compound  space group  case  theory  result
ScSbO$_{4}$  P2$_{1}$/c  -  an optimally tuned hybrid with spin-orbit coupling  calculated E$_{gap}$ 5.0 eV
BePdCl$_{6}$  P1  (100) surface plane  r²SCAN  surface energy σ 0.0 J m⁻²